DFT results

formula & space group & system & functional & remark & ⁶⁷Zn Fermi contact parameter a [MHz] & ⁶⁷Zn anisotropic hyperfine constant b (A∥ = a + 2b) [MHz] \\
\hline
wurtzite AlN & - & Si_Al–Zn_Al center, charge +1, spin 1/2, about C1 symmetry, nucleus: Zn with 4 N at 1.95 to 2.22 Å, part of the defect, 2.22 Å from the atom with the most spin & HSE & the isotropic part lacks core polarization & -53.1 & 8.72 \\
zinc oxide (ZnO) & - & K replacing Zn, charge 0, spin 1/2, about Cs symmetry, nucleus: Zn with 4 O at 1.95 to 1.98 Å, 4.67 Å from the atom with the most spin, mean of 2 alike & r2SCAN on HSE06 geometries & the isotropic part lacks core polarization & -4.58 & 0.56 \\
cubic Y2O3 & Ia-3 & point defect Zn_Y, charge 0, spin 1/2, on the Y site with 6 O at a mean 2.28 Å, about C1 symmetry, nucleus: Zn with 4 O at 2.00 to 2.21 Å, part of the defect, 2.86 Å from the atom with the most spin & HSE & a lower, rearranged state exists; the isotropic part lacks core polarization & -11.2 & 0.54 \\
hafnon (HfSiO4) & - & point defect Zn_Hf, charge -1, spin 1/2, about Cs symmetry, nucleus: Zn with 6 O at 2.06 to 2.26 Å, part of the defect, 2.7 Å from the atom with the most spin & DD-PBE0 on HSE06 geometries & this charge is never the stable one; the isotropic part lacks core polarization & -5.82 & 0.64 \\
hexagonal GaN & - & Cd_Ga–Zn_Ga center, charge -1, spin 1/2, about C1 symmetry, nucleus: Zn with 4 N at 2.00 to 2.02 Å, part of the defect, 2.01 Å from the atom with the most spin & HSE & the isotropic part lacks core polarization & -31.4 & -4.27 \\
C & Fd-3m & point defect Zn_C, charge -1, spin 1/2, about C3v symmetry, nucleus: Zn with 4 C at 1.78 to 1.85 Å, part of the defect, 1.85 Å from the atom with the most spin & HSE & the isotropic part lacks core polarization & -36.4 & 27.9 \\
monoclinic Ga2O3 & - & Al_Ga–Zn_Ga center, charge 0, spin 1/2, on the Ga site with 4 O at a mean 1.84 Å and the Ga site with 6 O at a mean 2.00 Å, about C1 symmetry, nucleus: Zn with 4 O at 1.89 to 2.03 Å, part of the defect, 2.03 Å from the atom with the most spin & DD-PBE0 on HSE06 geometries & the isotropic part lacks core polarization & -10.2 & -1.18 \\
bixbyite In2O3 & Ia-3 & Ti on In's site next to Zn on In's site, charge +1, spin 1/2, on the In site with 6 O at a mean 2.19 Å and the In site with 6 O at a mean 2.19 Å, about C1 symmetry, nucleus: Zn with 4 O at 1.98 to 2.13 Å, part of the defect, 2.68 Å from the atom with the most spin & HSE & a lower, rearranged state exists; the isotropic part lacks core polarization & -15.9 & 1.04 \\
zinc-blende GaP & F-43m & Mg_Ga–Zn_Ga center, charge -1, spin 1/2, about Cs symmetry, nucleus: Zn with 4 P at 2.34 to 2.40 Å, part of the defect, 2.36 Å from the atom with the most spin & r2SCAN on HSE06 geometries & probably depends on the cell's size; the isotropic part lacks core polarization & -13.0 & 2.96 \\
rutile SnO2 & P42/mnm & Zn on Sn's site next to Zn on Sn's site, charge -3, spin 1/2, about Cs symmetry, nucleus: Zn with 6 O at 2.01 to 2.15 Å, part of the defect, 2.15 Å from the atom with the most spin & PBEsol on HSE06 geometries & a mean over unlike nuclei or directions; another electronic state than HSE06's; the isotropic part lacks core polarization & -13.7 & -2.00 \\
InGaZnO4 & P2/m & point defect Co_Ga, Ga and Zn ordered in rows, charge -1, spin 3/2, about Cs symmetry, nucleus: Zn with 4 O at 1.94 to 2.01 Å, 3.31 Å from the atom with the most spin, mean of 2 alike & HSE & the isotropic part lacks core polarization & 0.78 & 0.14 \\
tetragonal SrTiO3 & I4/mcm & Zn on Ti's site, charge -1, spin 1/2, about C1 symmetry, nucleus: Zn with 6 O at 2.04 to 2.15 Å, part of the defect, 2.15 Å from the atom with the most spin & PBEsol on HSE06 geometries & this charge is never the stable one; some of the distortion may be the host's own; the isotropic part lacks core polarization & -6.90 & 4.53 \\